DFT results

According to MGGAC, PuIr3B2 (plutonium iridium boride) in P6/mmm (+1.6% biaxial strain in the (0001) plane) has a density of states within about 0.2 eV of the Fermi level of 0.294 states/eV per atom, a spin polarisation near the Fermi level of 60.03 % and a largest spin moment on one atom of 5.310 μB. At the WC level, Cd3In in Pm-3m (+2.4% biaxial strain in the (001) plane, other dimensions held) shows a density of states within about 0.2 eV of the Fermi level of 0.383 states/eV per atom, a mean Fermi velocity of 13.10 10⁵ m/s, an energy relative to the unstrained cell of 10.28 meV/atom and a mean in-plane stress, positive in tension of 2.718 GPa. At the HSE06+D3(BJ) level, tantalum(IV) selenide in Fmm2 (+2% biaxial strain in the (010) plane) shows a density of states within about 0.2 eV of the Fermi level of 0.640 states/eV per atom, a mean Fermi velocity of 3.403 10⁵ m/s, an energy relative to the unstrained cell of 11.88 meV/atom and a mean in-plane stress, positive in tension of 4.505 GPa. At the r²SCAN level, Mg2Y6N in Fm-3m (-2.4% biaxial strain in the (001) plane) shows a density of states within about 0.2 eV of the Fermi level of 0.850 states/eV per atom, an energy relative to the unstrained cell of 10.02 meV/atom and a mean in-plane stress, positive in tension of -2.547 GPa. According to GGA-PBEsol, HfPtIn5 in P4/mmm has a density of states within about 0.2 eV of the Fermi level of 0.426 states/eV per atom, a shear modulus (Hill average) of 25.11 GPa, a Young's modulus (Hill average) of 69.01 GPa, an elastic constant C11 of 132.2 GPa, an elastic constant C12 of 62.78 GPa and an elastic constant C13 of 75.28 GPa. According to OFR2, ZrTeS2 in Pm has a density of states within about 0.2 eV of the Fermi level of 0.056 states/eV per atom. According to GGA-PBEsol, the Mn-Pt-Co compound MnPt2Co3 in C2/m (+0.75% uniaxial strain along [010]) has a density of states within about 0.2 eV of the Fermi level of 1.546 states/eV per atom, a spin polarisation near the Fermi level of -24.59 %, a largest spin moment on one atom of 2.904 μB, an energy relative to the unstrained cell of 0.352 meV/atom and a uniaxial stress, positive in tension of 1.087 GPa. At the TASK level, Pu in Fddd (+1.2% biaxial strain in the (010) plane) shows a density of states within about 0.2 eV of the Fermi level of 1.951 states/eV per atom and a mean Fermi velocity of 2.625 10⁵ m/s.